Task: estimate the GGA-PBEsol result for MgAl3 [Pm-3m].
Answer: e-ph coupling constant 0.398 and mean free path l_e of conduction electrons at room temperature 18.22 nm